Calculated properties

- R-3m B(10-11) on F-43m AlSb(111)B: r2SCAN+rVV10 with HSE06 band edges hole barrier from the film into the substrate -0.0631 eV, electron barrier from the substrate into the film 0.435 eV
- Sb2Se3(100)/KYS2(10-14), lattice match 2: r2SCAN+rVV10 with HSE06 band edges hole barrier from the film into the substrate 0.0820 eV, electron barrier from the substrate into the film -1.83 eV
- ZnF2(100)/CuGaO2(11-20): r2SCAN+rVV10 with HSE06 band edges hole barrier from the film into the substrate -3.35 eV, electron barrier from the substrate into the film 0.364 eV
- Immm Na2PtO2(011) on R-3 CaSnF6(11-20), fit 2: r2SCAN+rVV10 with HSE06 band edges hole barrier from the film into the substrate 6.77 eV, electron barrier from the substrate into the film 1.99 eV
- F-43m GaP(110) on R-3m RbHoO2(10-14): r2SCAN+rVV10 with HSE06 band edges (remark: 4f levels left out) hole barrier from the film into the substrate 2.23 eV, electron barrier from the substrate into the film -0.622 eV
- TiO2(110) [P42/mnm]/SiC(110) [F-43m]: r2SCAN+rVV10 with HSE06 band edges hole barrier from the film into the substrate -1.39 eV, electron barrier from the substrate into the film -0.237 eV
- CuBSe2(101)/Ba3GeO(010): r2SCAN+rVV10 with HSE06 band edges hole barrier from the film into the substrate -1.27 eV, electron barrier from the substrate into the film 0.492 eV
- Sr3SiO(010)/SiC(100) [F-43m]: r2SCAN+rVV10 with HSE06 band edges hole barrier from the film into the substrate 1.47 eV, electron barrier from the substrate into the film -0.0754 eV